Simulation summary

GW (G₀W₀@PBE) gives rutile GeO2 (at 12 GPa) a calculated VBM–CBM gap of 4.8 eV. Experiment gives GeO2 (rutile, P42/mnm) at ambient pressure a band gap of 4.68 eV.
r2SCAN gives Ca3Fe2MnO8 (P21, monoclinic) a largest single-site spin moment (m_max) of 4.020 Bohr magnetons.
PBEsol predicts that Ta2O5 (Pmmn, orthorhombic) (uniaxially strained by +3% along [001]) has a cell length a of 3.834 Å, a lattice parameter b of 12.91 Å, a c lattice constant of 3.983 Å, a crystal density of 7.447 g/cm3, a mean nearest-neighbour (NN) spacing of 1.888 Å and a shortest Ta–neighbor distance in the first coordination shell of 1.834 Å. Experimentally, unstrained Ta2O5 (α (tetragonal)) has a density of 8.37 g/cm³ (296 K).
PBE gives WMoO6 (P4mm, tetragonal) (uniaxially strained by -0.8% along [100]) a crystal density of 5.386 g/cm3, a mean nearest-neighbour (NN) spacing of 1.813 Å, a shortest O–neighbor distance in the first coordination shell of 1.708 Å, a distance from O to its farthest first-shell neighbor of 1.905 Å and a strain averaged over the two transverse directions of 0.358 %.
PBE predicts that CsH2SbO4 (P21, monoclinic) (remark: doubtful) has a hole eff. mass (directional harmonic avg.) of 8.139 m_e.
PBEsol gives CaSc2FeO6 (R-3, rhombohedral) (same cell size and shape as CaLa2FeO6) a largest single-site spin moment (m_max) of 1.752 Bohr magnetons.
r2SCAN gives InGaTe2 (I222) (-4.5% biaxial strain in the (001) plane) (remark: without LO-TO splitting) a top zone-centre optical mode of 216 1/cm.
PBEsol predicts that In2Ga2AlAs5 (Imm2, orthorhombic) (Imm2-ordered, unlike-pair fraction 40%) has a volume of 25 Å3/atom.